Simulation summary

compound, space group, system, theory, remark, result, experiment
Pb₂CaI₆, P3m1, biaxially strained by +1.5% in the (0001) plane, DFT-LDA, -, harmonic mean of the directional hole effective masses 0.676 m0; strain energy per atom 1.547 meV per atom; ⟨σ_∥⟩ (tension positive) 0.430 GPa, -
orthorhombic tridymite (silica), C222₁, biaxially strained by -2% in the (001) plane, DFT (PBE), -, lowest optical phonon frequency at Γ (imaginary shown as negative) 39.12 1/cm, -
ordered GaTe₀.₅S₀.₅, P6̄m2, biaxially strained by -1.5% in the (0001) plane, PBE+D3(BJ), -, mean atomic volume 25.1 Å³/atom, -
W3TiS3Se5, P3m1, -, GFN1-xTB (tight binding), without LO-TO splitting, highest phonon wavenumber at q = 0 (without LO–TO splitting) 416 1/cm, -
ordered Mg₀.₅Zn₀.₅O, Cm, biaxially strained by -3% in the (001) plane, DFT (PBEsol), -, mean atomic volume 11.5 Å³/atom, -
Ba2PbSnO6, P4/mmm, +1% biaxial strain in the (001) plane, r2SCAN meta-GGA, doubtful, density of electronic states g(E) within roughly 0.2 eV on either side of the Fermi level 0.031 states/eV per atom, -
VSn4S9Se, P3m1, "+2.4% biaxial strain in the (0001) plane, other dimensions held", DFT-LDA, -, density of electronic states g(E) within roughly 0.4 eV on either side of the Fermi level 0.229 states/eV per atom; electron spin polarization in an energy window around E_F 70.17 %; largest atomic spin magnetic moment 1.194 Bohr magnetons, -
FeCoPt, C2/m, "+3% equibiaxial strain in (100), other strain components zero", DFT (PBEsol), -, mean distance to the closest neighbouring atom 2.594 angstrom; distance from iron to the closest atom in its first coordination shell 2.582 angstrom; maximum distance from Fe to its first-shell neighbors 2.721 angstrom, -
RuCo₃Si₈, Cmmm, -, DFT (PBE), doubtful: it includes the strain energy of another functional's geometry, formation enthalpy -0.32 eV/atom, -
α-CsReO4, I41/amd, -, DFT (PBEsol), -, unit-cell parameter a 5.908 angstrom; length of lattice vector c 14.65 angstrom; density 4.976 g/cm3, "CsReO4 (orthorhombic H0_4, Pnma): density = 4.99 g/cm³"
ordered Ge₀.₅Si₀.₅O₂, C2, biaxially strained by -1% in the (001) plane, DFT (PBEsol), -, strain energy per atom 0.620 meV per atom; ⟨σ_∥⟩ (tension positive) -0.674 GPa, -
ordered In₀.₅Ga₀.₅Sb, P3m1, uniaxially strained by -1.5% along [0001], HSE06 hybrid DFT, "doubtful: the k-points may have missed a band edge, or a crossing of bands", calculated band-gap energy 0.19 eV, "unstrained In0.5Ga0.5Sb (alloy, F-43m): band gap = 0.43 eV"